Cs2S2O3·H2O (C2/m, no. 12); DFT-r2SCAN; vibrational free energy (50 K) 109 meV/atom; vibrational free energy (100 K) 105 meV/atom; vibrational free energy (200 K) 88 meV/atom; vibrational free energy (298 K) 64 meV/atom; vibrational free energy (600 K) -43 meV/atom; vibrational free energy (1000 K) -235 meV/atom
euclase (BeAlSiO4(OH)); DFT-r2SCAN; vibrational free energy (50 K) 126 meV/atom; vibrational free energy (100 K) 126 meV/atom; vibrational free energy (200 K) 123 meV/atom; vibrational free energy (298 K) 115 meV/atom; vibrational free energy (600 K) 65 meV/atom; vibrational free energy (1000 K) -51 meV/atom
U2RhC2 (I4/mmm, no. 139); DFT-r2SCAN; vibrational free energy (50 K) 44 meV/atom; vibrational free energy (100 K) 40 meV/atom; vibrational free energy (200 K) 23 meV/atom; vibrational free energy (298 K) -3 meV/atom; vibrational free energy (600 K) -124 meV/atom; vibrational free energy (1000 K) -341 meV/atom
langasite-type Sr3Al3TaSi2O14; DFT-r2SCAN; vibrational free energy (50 K) 80 meV/atom; vibrational free energy (100 K) 79 meV/atom; vibrational free energy (200 K) 70 meV/atom; vibrational free energy (298 K) 55 meV/atom; vibrational free energy (600 K) -24 meV/atom; vibrational free energy (1000 K) -182 meV/atom
CaZnO2 (Pna2_1, no. 33); DFT-r2SCAN; vibrational free energy (50 K) 56 meV/atom; vibrational free energy (100 K) 54 meV/atom; vibrational free energy (200 K) 43 meV/atom; vibrational free energy (298 K) 23 meV/atom; vibrational free energy (600 K) -74 meV/atom; vibrational free energy (1000 K) -260 meV/atom
Ba5Y8Mn4O21 (I4/m); r2SCAN+U; vibrational free energy (50 K) 51 meV/atom; vibrational free energy (100 K) 49 meV/atom; vibrational free energy (200 K) 37 meV/atom; vibrational free energy (298 K) 16 meV/atom; vibrational free energy (600 K) -87 meV/atom; vibrational free energy (1000 K) -280 meV/atom
Ti6CN2 (P4_2/mnm, no. 136); DFT-r2SCAN; vibrational free energy (50 K) 67 meV/atom; vibrational free energy (100 K) 67 meV/atom; vibrational free energy (200 K) 60 meV/atom; vibrational free energy (298 K) 46 meV/atom; vibrational free energy (600 K) -34 meV/atom; vibrational free energy (1000 K) -195 meV/atom
orthorhombic zinc metasilicate pyroxene; DFT-r2SCAN; vibrational free energy (50 K) 85 meV/atom; vibrational free energy (100 K) 84 meV/atom; vibrational free energy (200 K) 76 meV/atom; vibrational free energy (298 K) 62 meV/atom; vibrational free energy (600 K) -15 meV/atom; vibrational free energy (1000 K) -168 meV/atom